First-principles data

We ran PBEsol+D3 on As2TeZn (R3m) and found that its elastic constant C13 is 37.48 GPa, its elastic constant C33 is 110.0 GPa, its elastic constant C44 is 20.04 GPa and its Poisson's ratio (Hill average) is 0.326.
As measured, Eu (Im-3m) has a Poisson's ratio of 0.17 and a longitudinal speed of sound of 1.931 km/s (293 K). As measured, Eu (bcc, Im-3m) has an ordered moment of 5.9 μB (for Eu, neutron diffraction). We ran HSE06 on Eu (europium) (P6_3/mmc) and found that its elastic constant C13 is 1.34 GPa, its elastic constant C33 is 28.99 GPa, its elastic constant C44 is 4.61 GPa, its largest spin moment on one atom is 7.298 μB, its Poisson's ratio (Hill average) is 0.284 and its longitudinal speed of sound in a polycrystal is 1.955 km/s.
We ran HSE06 on Br2I2Rb2Sn (I4/mmm) and found that its elastic constant C13 is 5.64 GPa, its elastic constant C33 is 22.76 GPa, its elastic constant C44 is 3.07 GPa, its Poisson's ratio (Hill average) is 0.314, its longitudinal speed of sound in a polycrystal is 2.392 km/s and its transverse speed of sound in a polycrystal is 1.245 km/s.
We ran BEEF-vdW on Al7As4PSb2 (R3m) and found that its elastic constant C13 is 30.34 GPa, its elastic constant C33 is 128.3 GPa, its elastic constant C44 is 31.69 GPa, its Poisson's ratio (Hill average) is 0.251, its Vickers hardness (empirical estimate) is 5.545 GPa and its longitudinal speed of sound in a polycrystal is 5.538 km/s.
When BaClPPb (R3m) is calculated with r²SCAN, the elastic constant C13 is 13.35 GPa, the elastic constant C33 is 23.77 GPa, the elastic constant C44 is 10.77 GPa, the Poisson's ratio (Hill average) is 0.265, the longitudinal speed of sound in a polycrystal is 2.748 km/s and the transverse speed of sound in a polycrystal is 1.555 km/s.
We ran PBEsol on SrMnSi (P4/nmm) and found that its elastic constant C13 is 18.86 GPa, its elastic constant C33 is 34.68 GPa, its elastic constant C44 is 18.98 GPa, its largest spin moment on one atom is 2.100 μB, its magnetocrystalline anisotropy (positive for an easy axis) is 0.185 meV/atom and its magnetocrystalline anisotropy per volume (positive for an easy axis) is 1.278 MJ/m³.
We ran r²SCAN on intermetallic ZrFe4Al8 (I4/mmm) (under 5 GPa) and found that its elastic constant C13 is 58.57 GPa, its elastic constant C33 is 350.3 GPa, its elastic constant C44 is 83.01 GPa, its largest spin moment on one atom is 1.793 μB, its Poisson's ratio (Hill average) is 0.217 and its longitudinal speed of sound in a polycrystal is 7.684 km/s.
When the sodium beryllium tin phosphide Na2BeSnP2 (P3m1) is calculated with r²SCAN, the elastic constant C13 is 11.45 GPa, the elastic constant C33 is 62.38 GPa, the elastic constant C44 is 5.14 GPa and the Poisson's ratio (Hill average) is 0.297.
We ran r²SCAN on B4BiP3 (I-42m) and found that its elastic constant C13 is 70.05 GPa, its elastic constant C33 is 291.7 GPa, its elastic constant C44 is 157.8 GPa, its Poisson's ratio (Hill average) is 0.137, its longitudinal speed of sound in a polycrystal is 7.811 km/s and its transverse speed of sound in a polycrystal is 5.068 km/s.
When Cs3NbO4 (I-42m) is calculated with PBEsol, the elastic constant C13 is 25.20 GPa, the elastic constant C33 is 36.53 GPa, the elastic constant C44 is 8.21 GPa, the Poisson's ratio (Hill average) is 0.386, the longitudinal speed of sound in a polycrystal is 2.988 km/s and the transverse speed of sound in a polycrystal is 1.287 km/s.
We ran PBEsol on TiRuCu (I4mm) and found that its elastic constant C13 is 152.4 GPa, its elastic constant C33 is 249.1 GPa, its elastic constant C44 is 68.95 GPa, its Poisson's ratio (Hill average) is 0.341, its longitudinal speed of sound in a polycrystal is 5.745 km/s and its transverse speed of sound in a polycrystal is 2.819 km/s.
When HfPo (P6_3/mmc) is calculated with WC, the elastic constant C13 is 65.51 GPa, the elastic constant C33 is 174.4 GPa, the elastic constant C44 is 62.62 GPa, the Poisson's ratio (Hill average) is 0.255, the longitudinal speed of sound in a polycrystal is 3.539 km/s and the transverse speed of sound in a polycrystal is 2.031 km/s.